Calculated properties

Formula; Case; Method; Remark; Result
cubic yttria; oxygen–yttrium divacancy (v_{O}–v_{Y}), charge 0, spin 1/2, on the Y site with 6 O at a mean 2.28 Å, about C1 symmetry, nucleus: O with 4 Y at 2.28 to 2.32 Å, 2.81 Å from the atom with the most spin; r2SCAN on HSE06 geometries; this charge is never the stable one; "¹⁷O NQCC 1.19 MHz; Voronoi spin population of the atom 0.083 electrons"
tetragonal (P42/nmc) HfO2 co-doped with 6.25 at.% Al and 3.12 at.% Mo (cation basis); stress-free, one quasi-random Hf29Al2MoO64 cell; DFT (PBEsol); "the same calculation in r2SCAN+rVV10 missed its lab check; the tetragonal cell is distorted, and is tetragonal only on average; functionals disagree widely"; "εr^S (static, mean) 27.1; lowest principal clamped static permittivity ε^S 17.9; middle principal static relative permittivity at fixed strain 28.4; largest principal static εr at constant strain 34.9"